First-principles data

SrMgPtZn2 (Imm2)
functional: r2SCAN
Mg quadrupolar coupling constant CQ (absolute value): 4.46 MHz
highest Mg NQR frequency: 1.19 MHz

rhombohedral Eu₃As₂S₈ (R-3c)
functional: r2SCAN+rVV10 shifted to the HSE06 gap
RI (long-wavelength limit): 2.65
electronic part of the relative permittivity (εel): 7.00
refractive index at a wavelength of 589 nm: 1.58
zero-frequency electronic birefringence Δn(0): 0.027
Δn(589 nm): 0.001
energy at which direct absorption first reaches 1 per micrometre: 1.63 eV

triclinic C₇H₄O₂ClF (P-1)
functional: r2SCAN+rVV10
number of 3p electrons per chlorine atom in filled states: 5.0
band center ε_3p − E_VBM of occupied Cl states: -2.61 eV
number of 2p electrons per fluorine atom in filled states: 5.3
band center ε_2p − E_VBM of occupied F states: -5.64 eV

V6Cr5Ir (Immm)
functional: r2SCAN
average Bader volume per V atom: 10.9 Å^3
average Bader volume per Cr atom: 13.5 Å^3
average Bader volume per Ir atom: 21.7 Å^3

β-silver carbonate
functional: r2SCAN
basal-plane hole effective mass: 1.2 m_e
hole mass parallel to the c-axis: 3.1 m_e

cubic MgNi₄Bi (F-43m)
functional: r2SCAN
ratio of absorption cross-section to particle volume for a small sphere suspended in water at wavelengths of 400 to 700 nm: 17 μm²/μm³
ratio of absorption cross-section to particle volume for a small sphere suspended in water at wavelengths of 700 to 1350 nm: 3.4 μm²/μm³

tetragonal Ti₅Ru₄Pd (P4/mmm)
functional: r2SCAN
G: 88.9 GPa
tensile modulus: 234 GPa
Poisson ratio: 0.32
calculated density: 8.51 g/cc
bulk modulus under hydrostatic loading: 214 GPa
elastic anisotropy (universal index): 0.16

monoclinic Ba₂RhZnN (P2₁/m)
functional: r2SCAN+rVV10
total solar absorptance of an opaque surface: 59 %
light transmittance τv of a 10 nm layer: 40 %
spectral width of the hyperbolic regime: 0.00 eV
avg. Im ε_inter for λ from 800 to 2500 nm: 11